Q: What does r2SCAN+rVV10 give for the etch step (*Si)2(*SiH)Si(NH2) + HF(g) + HF(g) → (*Si)(*SiH)SiF(NH2) + *SiH + HF(g) (HF breaking the Si-Si back bond, with a second HF as the proton's relay) on silicon (100)-(2×1) surface whose dimers each carry one NH<sub>2</sub> and one H, with NH<sub>2</sub> always on the same side of the row (1.18 nm² supercell) (remark: its k-points omit Γ, so the gap may be too wide)?
A: The computed gap of the thin slab with its surface states (before the step) is 1.52 eV and the computed gap of the thin slab with its surface states (after the step, with any gaseous product gone) is 1.68 eV.

Q: What does LDA on r2SCAN+rVV10 geometries give for a shorted capacitor of polar (Pca21) Hf0.5Zr0.5O2 (111) between Ir(111) electrodes (6 cation planes thick, ordered alloy, fcc Ir strained to fit the film, abrupt single-domain model, polarization counted from cubic fluorite, polarized from bottom to top, with one O vacancy just above cation plane 4 from the bottom (by its place in the cubic fluorite), on a site that is fourfold in the bulk, one per 45 Å², neutral cell) (remark: not checked against measurements)?
A: The vacancy formation energy (relative to O2 at 0 K, uncorrected) is 6.35 eV.

Task: estimate the HISS result for an O vacancy near the interface of amorphous Al2O3 on monolayer WSe2 (2.1 Å into the amorphous Al2O3 from interface 1, total charge +1, reaction: H in the O vacancy → the vacancy + H on a nearby anion) (remark: one path at one site in one model; may include a change elsewhere in the stack; the reactants have a lower arrangement; not checked against measurements).
Answer: forward barrier 2.59 eV and reaction energy (final less initial state) 2.54 eV

Task: estimate the DFT (r2SCAN) result for anatase TiO<sub>2</sub> (I41/amd) doped with Ta on 1.56% of the Ti sites (4.6×10²⁰ cm⁻³) (without spin-orbit coupling, periodic arrangement of neutral dopant atoms, undoped bulk r2SCAN cell dimensions) (remark: not checked against measurements).
Answer: dopant scattering potential for electrons (rms matrix element times cell volume, between states 0.66 Å⁻¹ apart and 0.12 eV from the band edge) 5 eV Å³

Q: What does rev-vdW-DF2 give for solid Sr(C13H23)2(thf) (C13H23 has SMILES C=C(C=C([CH2-])C(C)(C)C)C(C)(C)C) (molecular crystal, space group P-1, Z = 4 in the primitive cell) (remark: this method missed its lab check on differences between like compounds; this functional's sublimation energies depend on the pseudopotentials)?
A: The static sublimation energy (no vibrations) is 168.8 kJ/mol, the sublimation enthalpy at 298 K (estimated as the static energy minus 2RT) is 163.9 kJ/mol, the energy to separate the crystal into unrelaxed molecules is 185.7 kJ/mol and the energy change of a free molecule on relaxing from its shape in the crystal is -16.9 kJ/mol.

Task: estimate the r2SCAN molecular dynamics result for the recoil ejection of S from the surface of S/Cu(111) at a coverage of 1.5 atoms/nm² (5.005 eV S recoil perpendicular to and away from the surface, outermost site, 3 S–Cu surface bonds, cell area 0.66 nm², 0 K, one run).
Answer: greatest force pulling the S back 3.43 eV/Å, rise of the S at the greatest force 0.69 Å, angle of its flight from the normal (as the S comes clear) 3 degrees, kinetic energy of its lateral motion (as the S comes clear) 0.00 eV, kinetic energy of the slab (as the S comes clear) 0.12 eV and largest displacement in the slab (as the S comes clear) 0.25 Å

Q: What does rev-vdW-DF2 give for the band of the twist of SiH2 bonded to N and O (one mode per cell) at the reacting site before the step O-H* + O-SiH2(NEt2)* → (O)2SiH2* + HNEt2 (earlier: SiH2(NEt2)2 binds at O-H and loses NEt2 as HNEt2) on amorphous InGaZnO<sub>4</sub> with 6.9 OH/nm² (1.2 nm² supercell) (remark: such values missed their lab check in r2SCAN+rVV10; one small patch, and a learned potential made the glass)?
A: The harmonic wavenumber is 809 cm-1.

Q: What does r2SCAN+rVV10 give for Pt adatom on Pt(111), 3% biaxial tension (remark: this method missed its lab check on metal adatoms; the slab's magnetism may be an artefact)?
A: The adsorption energy from the free atom (negative if bound) is -5.182 eV.

Q: What does DFT (r2SCAN) give for an O atom (neighbours Zn at 1.92 Å (which has 3 O), Ga at 2.00 Å (4 O), Zn at 2.10 Å (5 O), In at 2.11 Å (4 O); 2.46 Å from the defect) at an O vacancy holding one H (charge +1; as H on metal; the missing O was bonded to 1 In, 1 Ga and 1 Zn; nearest metals Ga at 1.8 Å, Zn at 2.3 Å, In at 2.6 Å, Ga at 3.2 Å and Zn at 3.3 Å) in a-In–Ga–Zn–O with cation ratio In:Ga:Zn = 1:2:1 (remark: not checked against measurements; a learned potential made the glass; without the cell's charged background, about 0.2 eV higher per unit of positive charge; with the core hole its sign may differ)?
A: The initial-state O 1s binding-energy shift (relative to its element's mean in the defect-free film) is 0.91 eV and the initial-state O 1s binding-energy shift (relative to the same atom without the defect) is 0.74 eV.

Task: estimate the PBEsol on HSE06 geometries result for the (F<sub>C</sub> + P<sub>C</sub>) complex in 4H-silicon carbide (4H polytype, charge +1, spin 1/2, on the quasi-cubic site of C and the quasi-cubic site of C, about C1 symmetry, nucleus: Si with 3 C at 1.86 to 1.88 Å, with the most spin) (remark: the isotropic part lacks core polarization).
Answer: isotropic ²⁹Si hyperfine coupling a -297 MHz and axial ²⁹Si hyperfine coupling b (A∥ = a + 2b) -46.4 MHz

Q: What does DD-PBE0 on HSE06 geometries give for Cu on Ge's site in diamond-cubic Ge (Fd-3m) (at the measured lattice, charge -1, spin 1, about C3v symmetry, nucleus: Ge with 1 Cu at 2.31 Å and 3 Ge at 2.45 Å, 2.31 Å from the atom with the most spin) (remark: the ground state is unsure; probably depends on the cell's size; sensitive to the k-mesh; rough, as it's sensitive to the k-mesh; the isotropic part lacks core polarization)?
A: The isotropic ⁷³Ge hyperfine coupling a is 3.86 MHz and the axial ⁷³Ge hyperfine coupling b (A∥ = a + 2b) is 0.05 MHz.

Q: What does PBEsol ΔSCF on r2SCAN+rVV10 geometries give for a C atom (in C7H18NSi, which has no bond to the surface; bonded to 3 H and Si; C-Si 1.85 Å; one of 2 alike) of reacted trimethyl(pyrrolidino)silane (turned into C7H18NSi (with H from the slab, with no bond to the surface)) on (001)-oriented anatase TiO<sub>2</sub> after surface hydroxylation (4.7 × 10¹⁴ terminal OH groups/cm²) (surface concentration Γ = 0.78 nm⁻²) (remark: its lab check passed, but had no case like this; the real surface's full reconstruction is left out; other products may be lower)?
A: The core-level C 1s binding energy (from the vacuum level of the adsorbate-free surface, calibrated to one measured line) is 290.35 eV.